crystal  symmetry  functional  remark  result
tetragonal Ti3Rh2Zn  P4/mmm  DFT (r2SCAN)  elastically unstable  density 7.70 g cm⁻³
orthorhombic Y2WO6 (yttrium oxytungstate)  P212121  DFT (r2SCAN)  -  electron effective mass along the a axis 5.0 m₀; electron m* (∥ b) 25 m₀; electron mass parallel to the c-axis 26 m₀
rhombohedral Mg2ScUO6  R3  r2SCAN+U  -  average atomic basin volume of magnesium from Bader analysis 4.8 Å³; average atomic basin volume of scandium from Bader analysis 8.6 Å³; average atomic basin volume of uranium from Bader analysis 15.3 Å³; average atomic basin volume of oxygen from Bader analysis 14.2 Å³
triclinic C8H9NO5S  P-1  hybrid DFT (HSE06)  -  calculated direct band gap 3.59 eV; calculated E_g^SOC 3.59 eV
monoclinic Ti3Zn2Ga4  C2/m  DFT (r2SCAN)  -  worst-axis resistivity scaling figure of merit ρ_0 × λ 54.2 ×10⁻¹⁶ Ω m²
YAg6Ga2  P4/mmm  DFT (r2SCAN)  -  absorptive part of the interband relative permittivity at 0.5 eV 105; absorptive part of the interband relative permittivity at 0.75 eV 65; absorptive part of the interband relative permittivity at 1 eV 41; absorptive part of the interband relative permittivity at 1.25 eV 23; absorptive part of the interband relative permittivity at 1.5 eV 19; absorptive part of the interband relative permittivity at 2 eV 10
Rb4BaU3O12  Im-3m  r2SCAN + SOC  -  spin-orbit-induced spin splitting in the valence band 0.00 meV; linear-in-k valence-band spin-splitting parameter 0.00 eV Å; spin splitting Δ_CB 0.00 meV; conduction-band spin-splitting constant α 0.00 eV Å
rhombohedral MgIr3Si7  R-3c  DFT (r2SCAN)  -  DOS at the Fermi level 0.26 per eV per atom
orthorhombic AgSe2  Pnnm  hybrid DFT (HSE06)  -  calculated energy gap 0.0 eV
tetragonal GdPt2Si2  P4/nmm  DFT (r2SCAN)  -  elastic constant C11 244 GPa; elastic constant C12 91.1 GPa; elastic constant C13 144 GPa; elastic constant C33 246 GPa; elastic constant C44 71.2 GPa; elastic constant C66 14.0 GPa
cubic MgMoFe4  F-43m  DFT (r2SCAN)  -  volume-normalised absorption cross-section of a small spherical particle in water over 400–700 nm 11 μm²/μm³; volume-normalised absorption cross-section of a small spherical particle in water over 700–1350 nm 4.1 μm²/μm³
monoclinic Li3Rh2PuS6  C2/m  DFT (r2SCAN)  -  ΔE_hull 32 meV/atom; cohesive energy 4.30 eV/atom; density 5.37 g cm⁻³; heat of formation with spin-orbit effects included -1.249 eV/atom